First-principles data

When the point defect Cu_Co[0] in orthorhombic CuCo2Y5 [Fmmm] (32-site supercell) is calculated with LDA, the average DOS within approximately ±0.4 eV of the Fermi level is 1.155 states/eV per atom.
When the point defect Pd_Rh (site 1 of 2) in tetragonal CoRh5La8 [I-4] (site fraction 1/10) is calculated with HSE12s, the average DOS within approximately ±0.4 eV of the Fermi level is 0.475 states/eV per atom.
When LaY3Po4 [Pm-3m] is calculated with r2SCAN+SOC, the average DOS within approximately ±0.4 eV of the Fermi level is 0.716 states/eV per atom.
We ran PBEsol on the point defect V_La[0] in trigonal In3AgRh2La3 [P31m] (27-site supercell) and found that its average DOS within approximately ±0.4 eV of the Fermi level is 0.656 states/eV per atom.
We ran TM on trigonal WZrC2 [P3] and found that its average DOS within approximately ±0.4 eV of the Fermi level is 0.427 states/eV per atom.
We ran rMS-RPBEl on the point defect Ru_Fe in monoclinic FeNbSe2 [P21/c] (site fraction 1/8) and found that its average DOS within approximately ±0.4 eV of the Fermi level is 0.446 states/eV per atom, its electron spin polarization in an energy window around EF is -12.24 %, its net spin magnetisation per cell is 14.26 Bohr magnetons and its largest local spin magnetic moment μ_spin is 2.620 Bohr magnetons.
When Ti2VFe [P4/mmm] is calculated with HSE06, the average DOS within approximately ±0.4 eV of the Fermi level is 0.620 states/eV per atom.
When tetragonal PdCoFe2 [P4/mmm] is calculated with r²SCAN, the average DOS within approximately ±0.4 eV of the Fermi level is 0.563 states/eV per atom, the electron spin polarization in an energy window around EF is -58.14 % and the largest local spin magnetic moment μ_spin is 3.222 Bohr magnetons.
We ran vdW-DF-cx on hexagonal Ni6TaHf [P-6m2] and found that its average DOS within approximately ±0.4 eV of the Fermi level is 0.466 states/eV per atom.
We ran r2SCAN+SOC on the point defect Ti_Y in orthorhombic Ga2Co2Y [Cmme] (site fraction 1/6) and found that its average DOS within approximately ±0.4 eV of the Fermi level is 0.673 states/eV per atom.
When the point defect V_Ti[0] (site 2 of 3) in rhombohedral Al2Mo2Ti3C3 [R3m] (40-site supercell) is calculated with PBEsol, the average DOS within approximately ±0.4 eV of the Fermi level is 0.464 states/eV per atom.
When the point defect V_Co[0] in tetragonal Co2TaTi [P4/mmm] (32-site supercell) is calculated with r2SCAN+rVV10, the average DOS within approximately ±0.4 eV of the Fermi level is 0.735 states/eV per atom.
We ran r²SCAN on the point defect C_Se (next to 1 Ti and 2 Zr) in monoclinic TiZrSe4 [P2/m] (site fraction 1/16) and found that its average DOS within approximately ±0.4 eV of the Fermi level is 0.320 states/eV per atom.
We ran BEEF-vdW on a neutral Pt-on-Y antisite (next to 6 S) in Y5PtS4 [I4/mmm] (30-atom cell) and found that its average DOS within approximately ±0.4 eV of the Fermi level is 0.469 states/eV per atom.
When the point defect C_i[0] in rhombohedral Co3Y2Ge [R-3m] (24-site supercell) is calculated with r²SCAN (remark: doubtful: the cells may be in different spin or electronic states, so their differences needn't come from the stated change), the average DOS within approximately ±0.4 eV of the Fermi level is 0.699 states/eV per atom.
When the point defect Lu_Y in rhombohedral ZnPd4Sc2Y [R-3m] (site fraction 1/4) is calculated with BEEF-vdW, the average DOS within approximately ±0.4 eV of the Fermi level is 0.641 states/eV per atom.
We ran LDA on tetragonal Ni2Pd2GeSi [P4mm] and found that its average DOS within approximately ±0.4 eV of the Fermi level is 0.207 states/eV per atom.
When trigonal MoHfAs [P31m] is calculated with BEEF-vdW, the average DOS within approximately ±0.4 eV of the Fermi level is 0.448 states/eV per atom.
When Ge substituting for In in Ni3InSnS2 [R-3m] (1 in 4) is calculated with optB86b-vdW, the average DOS within approximately ±0.4 eV of the Fermi level is 0.523 states/eV per atom.
When Nb substituting for Co in D019 MoCo3 [P63/mmc] (1 in 18) is calculated with r2SCAN+rVV10, the average DOS within approximately ±0.4 eV of the Fermi level is 0.786 states/eV per atom, the electron spin polarization in an energy window around EF is -2.24 %, the net spin magnetisation per cell is 11.83 Bohr magnetons and the largest local spin magnetic moment μ_spin is 1.099 Bohr magnetons.
When the point defect Cu_Pt (12-fold site) in tetragonal Pt3Ti5 [P-4m2] (site fraction 1/12) is calculated with PBEsol, the average DOS within approximately ±0.4 eV of the Fermi level is 0.917 states/eV per atom.
When D024 Pd3Ti [P63/mmc] is calculated with N12, the average DOS within approximately ±0.4 eV of the Fermi level is 0.635 states/eV per atom.
When the point defect Au_Cu (3-fold site) in triclinic Cu4Ba3Sb4 [P-1] (site fraction 1/12) is calculated with r²SCAN, the average DOS within approximately ±0.4 eV of the Fermi level is 0.227 states/eV per atom.
When the point defect N_i[0] in triclinic AlAg7 [P-1] (24-site supercell) is calculated with HSE06, the average DOS within approximately ±0.4 eV of the Fermi level is 0.224 states/eV per atom.
We ran r2SCAN+SOC on Ta4AlS8 [I-4m2] and found that its average DOS within approximately ±0.4 eV of the Fermi level is 0.391 states/eV per atom.
When triclinic V3S5 [P1] is calculated with r²SCAN (remark: doubtful: the average over energy may be far from the value at the Fermi level itself, and can even change the other way), the average DOS within approximately ±0.4 eV of the Fermi level is 0.324 states/eV per atom and the electron spin polarization in an energy window around EF is -9.11 %.
We ran r2SCAN-L on tetragonal RhLaP [I41md] and found that its average DOS within approximately ±0.4 eV of the Fermi level is 0.580 states/eV per atom.
When the point defect Sc_Au in A15 AuNb3 (site fraction 1/8) is calculated with r2SCAN+SOC, the average DOS within approximately ±0.4 eV of the Fermi level is 1.094 states/eV per atom.
We ran AM05 on the point defect P_N in antiperovskite GaCr3N (site fraction 1/8) and found that its average DOS within approximately ±0.4 eV of the Fermi level is 1.113 states/eV per atom.
When Ta12MoW5 [P-1] (far pair) is calculated with HSE03, the average DOS within approximately ±0.4 eV of the Fermi level is 0.846 states/eV per atom.
When monoclinic Bi2CeLi3 [C2/m] is calculated with TM, the average DOS within approximately ±0.4 eV of the Fermi level is 0.416 states/eV per atom, the electron spin polarization in an energy window around EF is 84.07 % and the largest local spin magnetic moment μ_spin is 0.983 Bohr magnetons.
We ran v2-sregTM on the point defect Hf_W in hexagonal Fe3W2Si [P63/mmc] (with 8.33% hafnium) and found that its average DOS within approximately ±0.4 eV of the Fermi level is 0.870 states/eV per atom, its electron spin polarization in an energy window around EF is -23.79 %, its net spin magnetisation per cell is 29.45 Bohr magnetons and its largest local spin magnetic moment μ_spin is 1.628 Bohr magnetons.